DFT results

Task: estimate the r²SCAN result for TiSi(010)/Si(110) contact with Sb dopant atoms on interfacial Si sites (2D concentration of 1.59×10¹⁴ atoms per cm²) (remark: the contact is strongly strained; an idealized interface; this method failed its lab check).
Answer: energy change on moving the impurity from bulk silicon to the interface -1.40 eV, segregation energy from bulk TiSi -2.34 eV and partitioning energy (bulk TiSi minus bulk Si) 0.94 eV

Q: What does r2SCAN+rVV10 with HSE06 band edges give for NaCl-type PaAs(100) on top of cubic LaP(100) (remark: this method failed a lab check: a barrier's change between two metals on one substrate)?
A: The n-SBH is -0.41 eV and the p-SBH is 0.48 eV.